Calculated properties

compound; symmetry; system; theory; adsorption energy E_ads of COOH calculated using HSE06 with the D4 dispersion correction [eV]; E_ads(COOH) − E_ads(HCOO) (HSE06+D4) [eV]; adsorption energy E_ads of HCOO calculated using HSE06 with the D4 dispersion correction [eV]
CaAg4Al2; I4/mmm; (110) surface; the study of adsorption in HSE06+D4 (starting from r2SCAN's structures); -1.53; 1.34; -2.86
ThAuAl2; Cmcm; (131) surface; the study of adsorption in HSE06+D4 (starting from r2SCAN's structures); -2.30; 1.09; -3.40